Simulation summary

r2SCAN+rVV10 with HSE06 band edges predicts that O on the I site in ITaTe4 (space group P-1, no. 2) (Δμ from equilibrium with the host's decomposition products) (remark: further charges may be stable) has a ΔH_f (E_F = E_VBM + E_g/2) of 3.90 eV.
r2SCAN+rVV10 with HSE06 band edges predicts that the Rb vacancy in DyRbS2 (space group R-3m, no. 166) (at the allowed chemical potentials that minimize its formation energy) has a ΔH_f (E_F = E_VBM + E_g/2) of -0.01 eV.
r2SCAN with HSE06 band edges predicts that Mg on the Cu site in AsCuGa2Se2 (space group I-4m2, no. 119) (at the allowed chemical potentials that minimize its formation energy) has a ΔH_f (E_F = E_VBM + E_g/2) of 0.28 eV.
r2SCAN+rVV10 with HSE06 band edges predicts that In on the Cd site in ordered CdTe0.25Se0.75 (space group Pmm2, no. 25) (1a site (0, 0, 0), most favorable growth conditions for the defect) has a ΔH_f (E_F = E_VBM + E_g/2) of -0.31 eV.